F₆InPV (P3)
functional: mBJ
magnetization M: 0.33 μB/atom

MnPb₂ (I4/mcm), shear strain of +3% between the [110] and [001] directions
functional: DFT-r2SCAN
magnetization M: 0.00 μB/atom

Al₃Cr (I4/mmm)
functional: DFT-PBEsol
magnetization M: 0.00 μB/atom

La2Fe2MnRhSi4 (C222)
functional: optB88-vdW
magnetization M: 0.05 μB/atom

FeGeNi₂ (Fm-3m)
functional: rMGGAC
magnetization M: 0.98 μB/atom

Co₂W (Fd-3m)
functional: DFT (LDA)
magnetization M: 0.00 μB/atom

L21 InMnPd₂, P = 10 GPa
functional: DFT (LDA)
magnetization M: 0.98 μB/atom

Sr2K2NiO2Te2 (I4/mmm)
functional: DFT-r2SCAN
remark: not the ground state
magnetization M: 0.22 μB/atom

CN₂Ni (R-3m), under biaxial strain of -3% in the (0001) plane
functional: DFT-HSE06
magnetization M: 0.00 μB/atom

BCo₂In₂La (P4/mmm)
functional: DFT-HSE06
magnetization M: 0.44 μB/atom

Ni4Ag (R-3m)
functional: AM05
magnetization M: 0.46 μB/atom

MnO₆SnSr₂ (I4/m), under biaxial strain of +1.2% in the (001) plane
functional: DD-r2SCANH
magnetization M: 0.30 μB/atom

Cd₃MnO₄ (Pmmm)
functional: DFT (LDA)
magnetization M: 0.00 μB/atom

MnCoSe2 (P-4m2)
functional: rVV10+SOC
remark: doubtful
magnetization M: 0.36 μB/atom

Co₂Si (P-62m)
functional: DFT-HSE06
magnetization M: 0.73 μB/atom

CoMoNb₂ (P4/mmm), under uniaxial strain of +1.2% in the [001] direction
functional: DFT-r2SCAN
magnetization M: 0.34 μB/atom

InNiTi (P6₃/mmc), cell parameters taken from TiPtIn
functional: r2SCAN+rVV10
magnetization M: 0.29 μB/atom

CrF₆Mg (R-3)
functional: DFT-HSE06
magnetization M: 0.25 μB/atom

Pt₂Se₄Te₂Ti (P-3m1), under uniaxial strain of +2% in the [11-20] direction
functional: DFT (LDA)
magnetization M: 0.02 μB/atom

Ce2O2Te (P-3m1)
functional: LDA (VWN)
magnetization M: 0.38 μB/atom

CsFe₂O₄Rb₃ (Amm2)
functional: BEEF-vdW
magnetization M: 0.80 μB/atom

CoCuMn₃Zr (R3m)
functional: DFT (LDA)
magnetization M: 0.00 μB/atom

NiZn3 (I4/mmm), on the lattice of NiAu3
functional: DFT (LDA)
magnetization M: 0.00 μB/atom

CrFe₄Pd (F-43m)
functional: AM05
magnetization M: 1.74 μB/atom